tetragonal Sr5Ag2O8 (I4/mmm, no. 139) | r²SCAN | formation energy: -2.12 eV/atom
barylite-1O (BaBe2Si2O7), at 600 kelvin | r²SCAN | cubic forces at classical thermal displacements percent of harmonic: 19 | four phonon percent of heat carrying phonons scattering: 11 | tunnelling percent of conductivity: 20
orthorhombic Zn3WN4 (Pmn21, no. 31) | r²SCAN (remark: signs depend on the cell's orientation) | Pockels coefficient (r33): 1.83 pm/V | Pockels coefficient (r51): -1.64 pm/V | Pockels coefficient (r13): -1.55 pm/V | Pockels coefficient (r23): -1.41 pm/V | Pockels coefficient (r42): -1.34 pm/V
NdAlO3 (R-3c) | r²SCAN | rms displacement at 298 K (Nd, c): 0.066 Å | rms displacement at 298 K (Nd, perpendicular to c): 0.062 Å | rms displacement at 298 K (Al, c): 0.054 Å | rms displacement at 298 K (Al, perpendicular to c): 0.055 Å | rms displacement at 298 K (O, c): 0.076 Å | rms displacement at 298 K (O, perpendicular to c): 0.071 Å